When AlInO3 [#148] is calculated with r2SCAN, the average Bader volume of In is 11.5 Å³, the average Bader volume of Al is 3.3 Å³ and the average Bader volume of O is 12.6 Å³.
When GeSiY [#63] is calculated with r2SCAN, the average Bader volume of Y is 15.5 Å³, the average Bader volume of Ge is 23.7 Å³ and the average Bader volume of Si is 23.4 Å³.
We ran r2SCAN on Au2Ho [#139] and found that its average Bader volume of Ho is 14.8 Å³ and its average Bader volume of Au is 23.3 Å³.
We ran r2SCAN on Co2CrPd6 [#69] and found that its average Bader volume of Cr is 10.2 Å³, its average Bader volume of Co is 11.0 Å³ and its average Bader volume of Pd is 15.8 Å³.
When PPdRh [#62] is calculated with r2SCAN, the average Bader volume of Rh is 14.1 Å³, the average Bader volume of Pd is 14.9 Å³ and the average Bader volume of P is 12.4 Å³.
When Sc4C2BiSb [P-6m2] is calculated with r2SCAN, the average Bader volume of Sc is 10.9 Å³, the average Bader volume of C is 18.8 Å³, the average Bader volume of Bi is 33.9 Å³ and the average Bader volume of Sb is 32.2 Å³.
We ran r2SCAN+rVV10 on MgSeY2 [#166] and found that its average Bader volume of Y is 20.7 Å³, its average Bader volume of Mg is 36.7 Å³ and its average Bader volume of Se is 29.9 Å³.
We ran r2SCAN+rVV10 on F6Hg3Nb [#162] and found that its average Bader volume of Hg is 22.7 Å³, its average Bader volume of Nb is 8.5 Å³ and its average Bader volume of F is 14.5 Å³.